DFT results

r2SCAN, from the Fermi surface run on Pd2InGa in No. 194 finished: average Drude plasma frequency = 6.02 eV
r2SCAN, from the Fermi surface run on NbSi in Cmcm finished: average Drude plasma frequency = 5.49 eV
r2SCAN, from the Fermi surface run on Ti3Ni4Zn in No. 166 finished: average Drude plasma frequency = 2.97 eV
r2SCAN+rVV10, from the Fermi surface run on AgAsSe2 in No. 166 finished: average Drude plasma frequency = 0.35 eV